{"compound": "amorphous SiO2 surface model (OH coverage = 4.1 nm⁻²)", "system": "band of the C-H stretch of CH bonded to two C and Ru (4 modes per cell) at the reacting site before the step O-H* + O-Ru(EtCp)* → (O)2Ru* + EtCpH (earlier: Ru(EtCp)(dmpd) binds at O-H and loses dmpd as Hdmpd; dmpd = 2,4-dimethylpentadienyl), 1.5 nm² surface cell", "method": "r2SCAN+rVV10", "remark": "such values missed their lab check in r2SCAN+rVV10; one small patch, and a learned potential made the glass", "harmonic band position averaged over modes with intensities as weights [cm^-1]": 3210, "anharmonic vibrational frequency in the Morse approximation [cm^-1]": 3083, "harmonic vibrational frequency upon H-to-D isotopic substitution [cm^-1]": 2378}